Compound  Space group  Case  Functional  Result
ZrGexSi1−xO4 (x = 0.75)  I41/a  chemically disordered alloy  HSE06  calculated band gap with spin-orbit coupling 5.83 eV; calculated least direct gap 6.06 eV; calculated gap bowing 0.14 eV
EuSnP  P4/nmm  -  r2SCAN+rVV10  calculated band gap with spin-orbit coupling 0.00 eV